At the mBEEF level, a (110)-oriented surface of BiRu₂Sc [No. 225] (9.1 Å film) (remark: doubtful: it includes the strain energy of another functional's geometry) shows a surface energy σ of 1.59 J/m2.